When a random solid solution of Hf0.625Ti0.375O2 in P21/c, no. 14 is calculated with r2SCAN, the ⟨d_NN(Hf–O)⟩ is 2.13 Å and the ⟨d_NN(Ti–O)⟩ is 2.07 Å.